Calculated properties

crystal, space group, case, method, result
Ni3Pt3Ir, R-3, -, r²SCAN, length of lattice vector a 7.035 Å; c 13.07 Å; mass density 16.96 g/cm³; average nearest-neighbor distance ⟨dNN⟩ 2.569 Å; min. internuclear distance 2.569 Å
Ag2BaF8, I422, -, HSE06, length of lattice vector a 5.828 Å; c 11.96 Å
Ga3In3As2Sb4, Cm, "point defect Si_Ga (site 2 of 3), x_Si = 11.1%", r²SCAN, length of lattice vector a 14.37 Å; cell parameter along the b axis 4.414 Å; c 12.42 Å; mean dopant-site bond length (CN = 4) 2.523 Å; relative change in mean atomic volume 0.269 %
SnInSe3, -, 2D sheet, r²SCAN, length of lattice vector a 6.824 Å; geometric thickness (center to center of the outermost atoms) 3.602 Å